First-principles data

r2SCAN meta-GGA gives cubic MnAl (#221) a density of states within about 0.4 eV of the Fermi energy of 0.512 states/eV per atom, a spin polarisation in the vicinity of the Fermi level of -37.35 % and a largest local magnetic moment (spin contribution) of 3.331 μB. Experimentally, MnAl (τ, P4/mmm) has an ordered moment of 1.94 μB (for Mn). HSE06 hybrid DFT gives P substituting for N (site 1 of 4) in Al2B5N7 (C2) (3.57% P) a calculated largest gap near E<sub>F</sub> of 4.092 eV and a calculated HOMO-LUMO energy gap ΔE<sub>HL</sub> of 4.092 eV. N12-SX gives tetragonal MgSeO<sub>4</sub>(100) surface (#82) (slab thickness = 8.1 Å) a calculated smallest valence-to-conduction band gap at the same k-point of 6.007 eV. HSE12 predicts that a neutral tellurium antisite on the palladium site (Te<sub>Pd</sub>) (site 4 of 4) in tetragonal Pd<sub>9</sub>Ni<sub>2</sub>Te (#123) (24-atom simulation cell) (remark: doubtful) has a total magnetic moment per cell of 7.298 μB. HSE06 hybrid DFT predicts that W substituting for Na (site 1 of 2) in C14 Laves phase Na2Ba (P63/mmc) (1 in 24) has a density of states within about 0.4 eV of the Fermi energy of 0.759 states/eV per atom. HSE06 hybrid DFT predicts that monoclinic Nb<sub>3</sub>Co<sub>4</sub>Ag (#12) has a magnetic moment of 0.55 μB/atom. r2SCAN meta-GGA gives orthorhombic ScNbCo<sub>2</sub>Sb<sub>2</sub> (#31) a lattice parameter along the a axis of 4.230 Å, a lattice parameter b of 8.452 Å and a c of 5.980 Å. r2SCAN meta-GGA gives Sc2Se3 (Fddd) a formation energy per atom of -1.98 eV per atom. r2SCAN+D3(BJ) predicts that a sheet of HfZr3S8 (R-3m) (1 layer) has an E<sub>vac</sub> − E<sub>CBM</sub> of 5.25 eV. HSE06+D3(BJ) gives a sheet of W2Mo3Se10 (Cm) (1 layer) an electron effective mass m* of 0.40 m_e. HSE06 hybrid DFT predicts that monoclinic ordered Cd<sub>0.5</sub>Zn<sub>0.5</sub>S<sub>0.8</sub>Se<sub>0.2</sub> (#8) has a calculated largest gap near E<sub>F</sub> of 2.194 eV and a calculated HOMO-LUMO energy gap ΔE<sub>HL</sub> of 2.194 eV. vdW-DF3-opt2 predicts that hafnium substituting for zirconium (Hf<sub>Zr</sub>) (site 3 of 3) in monoclinic Zr<sub>5</sub>Ru<sub>6</sub>Al (#12) (1 in every 10 substituted) has a density of states within about 0.4 eV of the Fermi energy of 0.299 states/eV per atom. HSE06+D3 gives a nanosheet of rhombohedral As<sub>2</sub>Te<sub>3</sub> (thickness of 3 layers) a calculated smallest valence-to-conduction band gap at the same k-point of 0.740 eV and a hole effective mass (harmonic mean over directions) of 0.413 m_e. Measurements on bulk As2Te3 (C2/m) find a band gap of 1.0 eV (298 K). WC predicts that orthorhombic SrCd<sub>2</sub> (#74) has a density of states within about 0.2 eV of the Fermi energy of 0.670 states/eV per atom. HISS+SOC predicts that orthorhombic ordered Hg<sub>0.5</sub>Zn<sub>0.5</sub>Te(100) surface (#31) (slab thickness = 6.6 Å) has a calculated smallest valence-to-conduction band gap at the same k-point of 2.079 eV. HSE06 hybrid DFT predicts that the (11-20) surface of Fr2HCl (R-3m) (14.2 Å film) has a calculated smallest valence-to-conduction band gap at the same k-point of 3.305 eV. PBEsol+SOC predicts that tetragonal Fe<sub>2</sub>NiPt (#123) has a density of states within about 0.4 eV of the Fermi energy of 0.845 states/eV per atom, a largest local magnetic moment (spin contribution) of 2.688 μB and a maximum magnitude of the site-projected orbital moment of 0.071 μB. HSE06 hybrid DFT predicts that a neutral yttrium antisite on the iron site (Y<sub>Fe</sub>) (site 2 of 2) in orthorhombic YFe<sub>6</sub>Ga<sub>6</sub> (#71) (26-atom simulation cell) has a density of states within about 0.4 eV of the Fermi energy of 0.349 states/eV per atom, a spin polarisation in the vicinity of the Fermi level of -20.98 %, a total magnetic moment per cell of 26.09 μB and a largest local magnetic moment (spin contribution) of 2.918 μB. r2SCAN meta-GGA gives Sr4Mg4Ga3Sn (Pm) a density of states within about 0.4 eV of the Fermi energy of 0.568 states/eV per atom and a SrMgSn–SrMgGa mixing energy (Pnma endmembers as reference) of 6.743 meV atom⁻¹. HSE06 hybrid DFT gives Pb substituting for Ag in SrAgCrSe3 (P21/m) (1 in 4) (remark: doubtful) a calculated largest gap near E<sub>F</sub> of 0.695 eV. rVV10 gives a nanosheet of monoclinic Ga<sub>6</sub>Te<sub>4</sub>SeS (#8) (thickness of 2 layers) an electron effective mass m* of 0.27 m_e. DFT-LDA predicts that monoclinic ZrTi<sub>4</sub>Mn(010) surface (#12) (slab thickness = 8.9 Å) (remark: doubtful: it includes the strain energy of another functional's geometry) has a surface energy per unit area of 2.04 J m⁻². r2SCAN meta-GGA gives a nanosheet of monoclinic AgGaP<sub>2</sub>S<sub>6</sub> (#5) (1 ML) an electron effective mass m* of 0.52 m_e. PET-OMat-S (machine-learned potential) predicts that monoclinic ordered CuCd<sub>0.5</sub>Hg<sub>1.5</sub>GaSe<sub>4</sub> (#5) has a polycrystalline shear wave velocity of 1.762 km/s and a θ<sub>D</sub> from elastic constants of 197.5 K.